Si0.5Ge0.5(100)-(2×1), with one H on each dimer atom, S atom (in ClOS; bonded to O and Cl) of reacted SOCl2 (split into ClOS (on Si) and Cl (on Ge)), coverage 0.82 per nm²
functional: r2SCAN+rVV10
remark: one random arrangement of the alloy; other products may be lower
S–O bond length: 1.63 angstrom
S–Cl bond length: 2.05 angstrom
vertical distance above the highest heavy atom of the adsorbate-free surface: 2.4 angstrom

gaseous sulfur dioxide (SO2), S atom (bonded to 2 O), in the isolated-molecule limit
functional: r2SCAN+rVV10
S–O bond length: 1.44 angstrom